Calculated properties

## amorphous SiCN:H dielectric whose H atomic fraction is 39% (represented by Si₃₆N₂₂C₂₈H₅₄), one CO2 molecule
transition-state theory on r²SCAN+rVV10 results
remark: not checked against measurements; the glass is a bond-switching model; may hold only below about 10^4 Pa; for the intact gas, which may also react with the glass; uncertain by an order of magnitude or more; a real film may be far more permeable; in some cells the top is approximate, as no saddle converged
5-cell median of log₁₀ permeability at 25 °C in the dilute limit, with permeability in mol·m/(m²·s·Pa): -19.1

## InGaZnO₄ (amorphous, low density, 5.24 g/cm³), Zn atom (bonded to 4 O; 3.73 Å from the defect) at an O vacancy holding two H (charge 0; as two H on metals; the missing O was bonded to 2 In and 1 Ga; nearest metals Ga at 1.8 Å, In at 2.3 Å, In at 2.4 Å, Ga at 3.2 Å and Ga at 3.4 Å)
r²SCAN results
remark: such values missed their lab check; a learned potential made the glass
C_Q(⁶⁷Zn): 25.2 MHz
quadrupolar asymmetry parameter η_Q: 0.43

## bare Mo(110), inhibitor layer of bis(dimethylamino)dimethylsilane (bound by SiMe2(NMe2)2 → SiC6H17N2* + ½ H2), 1.54 nm² cell
r²SCAN+rVV10 results
remark: this method missed its lab check on layers' densities and losses; the full layer is bonded otherwise than a lone molecule
saturation packing density, limited by available sites or by a loss of over 1.5 eV in energy gain relative to the first molecule: 2.0 molecules per nm²

## Cl-doped amorphous In-Ga-O (one Cl_O, In:Ga = 1:1), average over sites
DD-PBE0 results
remark: a learned potential made the glass; not checked against measurements; some of its traps are shallow in r2SCAN, and may ionise in a larger cell
transition level (-1/+1) below E_c: -0.38 eV